BEEF-vdW run on cubic Y₃AlO in No. 221 finished: compression modulus = 85 GPa